Simulation summary

H-covered Si0.5Ge0.5(100) surface (2×1, 1 H on each dimer atom), etch step Cl2(g) → Cl (on a further Ge) + Cl (on a further Si), with the surface's Si-Ge parted (the first reaction of Cl2 near the Ge-Si back bond of (*Ge)(*Si)(*SiH)GeH), at a site with one Ge that starts bonded to H at 1.54, Si at 2.40, Si at 2.46 and Ge at 2.44 Å, 1.22 nm² cell / r2SCAN+rVV10 (remark: one random arrangement of the alloy) / zero-point correction to the activation barrier (from the adsorbed state): 0.02 eV / zero-point correction to the transition-state energy (relative to the separated reactants): 0.01 eV / zero-point correction to the adsorption energy before reaction: 0 eV / zero-point correction to the reaction energy (from the separated reactants to the product): 0.03 eV
amorphous phase of In-Ga-Zn-O with 4:1:1 cation stoichiometry, O atom (bonded to 2 In and 1 Zn at 1.96 to 2.05 Å), quenched sample no. 5, free of defects / r2SCAN with semicore states (remark: such values missed their lab check; a learned potential made the glass) / quadrupole coupling C_Q of ¹⁷O: 4.71 MHz
reaction Al(N(CH3)2)(MeCp)* → Al(MeCp)* + N(CH3)2* on Al-terminated D023-ZrAl3(110) / rev-vdW-DF2 (remark: this method puts whole depositions too far uphill) / reaction energy (each species adsorbed separately): -0.13 eV
HfO2:La,V (6.25 and 6.25 cat%, respectively) in the monoclinic P21/c phase, σ = 0, single SQS configuration, Hf28La2V2O64 / HSE06 / mean static permittivity (at fixed strain): 20.6 / lowest principal static permittivity (at fixed strain): 15.5 / middle principal static permittivity (at fixed strain): 21.5 / highest principal static permittivity (at fixed strain): 24.8
monoclinic ZrO2 (P21/c), Cl on O's site next to Sc on Zr's site, charge +2, on the O site with 3 Zr at 2.05 to 2.16 Å / r2SCAN / Bader charge of Zr (one atom 3.8 Å from the defect's centre): 2.66 e / Bader charge of O (one atom 4.6 Å from the defect's centre): -1.34 e / Bader charge of O (one atom 5.0 Å from the defect's centre): -1.33 e
bare CoSi2(111), ending in a Si-Co-Si trilayer, ordered monolayer of the thiol C12H26S (R-SH → RS* + ½ H2, R = dodecyl), areal density 3.28 nm⁻², 2-molecule supercell / BEEF-vdW on rev-vdW-DF2 geometries (remark: this kind of calculation missed its lab check; such changes were mostly too negative) / change in work function on coating: -1.50 eV
a shorted capacitor of wurtzite Ga0.67Sc0.33N (0001) between Rh-ended RhAl(001) electrodes, 8 cation planes thick, ordered alloy with zigzag chains of the rarer cation, CsCl-type RhAl strained to fit the film, abrupt single-domain model, at the interface that the polarization points away from / r2SCAN+rVV10 (remark: not checked against measurements) / distance from the film's outermost cations to the electrode's first plane: 2.52 Å / buckling of the electrode's first plane: 0.16 Å / Bader charge of the nearer half of the electrode: 1.91 e/nm² / mean Bader charge of the film's outermost N: -1.49 e / greatest height of the film's N beyond its outermost cations: 0.76 Å
reaction Zr(N(CH3)2)3Cp(g) + 2 SiCl4(g) + 5 H2(g) → ZrSi2(s) + 3 CH3NCH2(g) + 5/2 C2H4(g) + 8 HCl(g) / r2SCAN+rVV10//rev-vdW-DF2 (remark: this method missed its lab check, putting depositions too far uphill) / electronic reaction energy: 10.81 eV / reaction free energy with each gas at 1 bar (200 °C): 6.23 eV / reaction free energy with each gas at 1 bar (300 °C): 5.31 eV / reaction free energy with each gas at 1 bar (400 °C): 4.40 eV
aqueous conversion of [Sc(NO3)(OH)(H2O)4]⁺ (distorted pentagonal bipyramidal, singlet, ligand bound by 2 O) to [Sc(NO3)(OH)(H2O)3]⁺ (octahedral, singlet, ligand bound by 2 O), balanced by liquid water; ligand, in any protonation state: nitrate / r2SCAN-D4/SMD//B3LYP-D4 with no outer waters (remark: not checked against measurements) / standard Gibbs energy change at 25 °C: 23.0 kJ/mol
splitting of SiI2CH3* into CH3* + SiI2* on the mixed silicon/titanium-terminated Ti5Si3(0001) surface / r2SCAN+rVV10//rev-vdW-DF2 (remark: the same calculation in rev-vdW-DF2 missed its lab check; run without spin, with rev-vdW-DF2's change with spin added; the program warned about an electronic state) / activation barrier from the adsorbed reactant: 1.74 eV
bare Ge(100), with buckled dimers (p(2×2)), surface Ge atom (bonded to 3 Ge, and to O of the adsorbate; 0.6 Å below the adsorbate-free surface's top heavy atom; one of 2 alike) beside intact adsorbed O2, coverage 0.78 per nm² / r2SCAN ΔSCF on r2SCAN+rVV10 geometries (remark: a 3p hole stands in for the 3d one; at best metastable, as a reacted form is lower) / core-level Ge 3d5/2 binding energy (from the vacuum level of the adsorbate-free surface, calibrated to one measured line): 33.89 eV / core-level Ge 3d5/2 binding-energy shift (relative to the substrate's own line): 0.09 eV / initial-state part of the Ge 3d5/2 shift (relative to the substrate's own line): -0.06 eV / final-state (screening) part of the Ge 3d5/2 shift (relative to the substrate's own line): 0.15 eV
Ta-site Ge in amorphous Cu50Ta50, averaged over sites / PBEsol on r2SCAN geometries (remark: not checked against measurements; a learned potential made the glass; only 1 site gave a value; sites were chosen for an easy hop of the host's atom) / binding energy to a neighbouring Ta vacancy (positive if they attract): -0.18 eV / barrier to hop into a neighbouring Ta vacancy: 0.27 eV
the reaction Hf(CH3O)(MeCp)2(CH3)* + H* → Hf(MeCp)2(CH3)* + CH3OH* on Si-terminated HfSi(210) (axes b < c < a) / harmonic transition-state theory on optB88-vdW//rev-vdW-DF2 (remark: the same calculation in rev-vdW-DF2 missed its lab check on barriers) / log10 of the forward rate constant in s⁻¹ (200 °C, per site at unit coverages): -5.6 / log10 of the forward rate constant in s⁻¹ (300 °C, per site at unit coverages): -2.3 / log10 of the forward rate constant in s⁻¹ (400 °C, per site at unit coverages): 0.0 / log10 of the backward rate constant in s⁻¹ (300 °C, per site at unit coverages): 2.1
fifth intermediate in the aqueous cleavage of the Si-O bond of SiF3-OAl(OH)3⁻ (a cluster model of a silicate of Al) by OH⁻, 3 further explicit waters, etchant at 1 mol/L, associative path; at this point: adduct / B3LYP-D4/C-PCM (remark: continuum solvation is poor at so high a charge) / Si-O distance (bond to the leaving group): 1.907 Å
m-HfO2, pair made of a Zr atom occupying a Hf lattice site and a N atom occupying an O lattice site, 0 charge state, spin-1/2, at the O site with 3 Hf neighbors at an average distance of 2.08 Å, near-C1 symmetry / r2SCAN on HSE06 geometries (remark: this charge is never the stable one) / net spin on all the Hf atoms: 0.00 electrons / net spin on all the N atoms: 0.82 electrons / net spin on all the O atoms: 0.18 electrons / net spin on all the Zr atoms: -0.01 electrons
amorphous Ga2O3, Ga atom (neighbours O at 1.80, 1.82, 1.82 and 1.88 Å; nearest metal Ga at 2.89 Å; 2.51 Å from the defect) at interstitial H (charge +1; as a hydroxyl; nearest metals Ga at 2.5 Å, Ga at 2.5 Å, Ga at 2.8 Å, Ga at 2.9 Å and Ga at 3.2 Å) / r2SCAN ΔSCF (remark: not checked against measurements; a learned potential made the glass; includes a lasting rearrangement of the glass; without the cell's charged background, about 0.2 eV higher per unit of positive charge) / core-level Ga 2p binding-energy shift (relative to its element's mean in the defect-free film): 0.49 eV